DFT results

KAsS3 in P2_1 was studied in r2SCANh, where its calculated widest gap near the Fermi level equals 2.735 eV and its calculated gap between filled and empty levels equals 2.735 eV.
Within SCAN0, pyrochlore potassium metaniobate is found to have a calculated widest gap near the Fermi level of 5.596 eV and a calculated gap between filled and empty levels of 5.596 eV.